DFT results

Crystal	Symmetry	System	Method	Surface energy of the most stable (001) termination [J m⁻²]
AuGaTe$_2$	P$\bar{4}$m2	face: (0 0 1)	r2SCAN+rVV10	0.23